Computed values

We ran DFT-r2SCAN on Nb6CrGa (Pm-3, no. 200) and found that its CIELAB lightness is 83, its CIE a* is 1, its color parameter b* is 2 and its colour coordinate C* (CIELAB) is 2.
When YMg2Pd4In (R-3m) is calculated with DFT-r2SCAN, the calculated band gap is 0.00 eV.
When Ba2CeThO6 (P21/c, no. 14) is calculated with DFT-r2SCAN, the NN Ce–O separation is 2.26 Å, the NN Th–O separation is 2.31 Å and the NN Ba–O separation is 2.68 Å.
We ran DFT-r2SCAN on Ni5IrGe2 (Pbam, no. 55) and found that its N_3d(EF) of Ni in states/(eV·Ni atom) is 0.75, its N_5d(EF) of Ir in states/(eV·Ir atom) is 0.52, its N_4s(EF) of Ge in states/(eV·Ge atom) is 0.005 and its N_4p(EF) of Ge in states/(eV·Ge atom) is 0.060.
When RbScSe4 (P4/nbm, no. 125) is calculated with r²SCAN+rVV10, the average net Bader charge per Rb atom is 0.80 e, the average net Bader charge per Sc atom is 1.77 e and the average net Bader charge per Se atom is -0.64 e.
When ZrSeS (P3m1) is calculated with r²SCAN+rVV10 shifted to the HSE06 gap, the static refractive index n(0) is 3.06, the high-frequency dielectric constant ε∞ is 9.37, the refractive index at 589 nm is 4.25, the birefringence in the long-wavelength limit is 0.508, the optical birefringence at 589 nm is 1.315 and the energy at which direct absorption first reaches 1 per micrometre is 2.05 eV.
We ran DFT-r2SCAN on Heusler Co2ZrSn (Fm-3m) and found that its shear modulus of elasticity is 87.4 GPa, its E is 222 GPa, its negative ratio of transverse to axial strain is 0.27, its crystal density is 8.87 g/cm^3, its bulk modulus is 162 GPa and its universal anisotropy index A^U is 0.18. Measurements on Co2ZrSn (Fm-3m) find a density of 8.99 g/cm³ (AlCu2Mn type, X-ray density).
When Sr2MgS3 (Pnma, no. 62) is calculated with DFT-r2SCAN, the Bader volume averaged over Sr sites is 19.2 Å³, the Bader volume averaged over Mg sites is 6.0 Å³ and the Bader volume averaged over S sites is 34.5 Å³.
We ran r²SCAN+U on HoMn2O5 (Pbam, no. 55) and found that its C11 is 211 GPa, its C12 is 114 GPa, its C13 is 124 GPa, its C22 is 375 GPa, its C23 is 123 GPa and its C33 is 377 GPa.
When NaCeO(AsO4) (C2/c, no. 15) is calculated with DFT-r2SCAN, the energy separation to the next conduction band is 0.00 eV, the hole effective mass is 2.1 m_0, the mdh* is 7.7 m_0, the effective valence band density of states (300 K) is 5.4e+20 cm^-3 and the splitting of the top two valence bands is 0.42 eV.
When LiCuCO3 (Ibca, no. 73) is calculated with r²SCAN with spin–orbit coupling, the spin-orbit-induced spin splitting in the valence band is 0.00 meV, the valence-band spin-splitting constant is 0.00 eV Å, the spin-splitting energy ΔE (CB) is 0.00 meV and the SOC-induced spin-splitting parameter α (conduction band) is 0.00 eV Å.
We ran r²SCAN+rVV10 on C16H17NO2S (P21, no. 4) and found that its DOS effective mass md* of the conduction band is 6.8 m_0, its effective density of states in the conduction band at 300 K is 4.5e+20 cm^-3, its energy separation to the next conduction band is 0.00 eV, its hole effective mass is 25 m_0, its mdh* is 11 m_0 and its effective valence band density of states (300 K) is 9.3e+20 cm^-3.